Computed values

TaMoC2 (P4/mmm), -1% uniaxial strain along [110] | GGA-PBE | density of electronic states g(E) within roughly 0.2 eV on either side of the Fermi level: 0.472 states/eV per atom | strain energy per atom: 2.254 meV/atom | uniaxial stress (+ tensile, − compressive): -6.766 GPa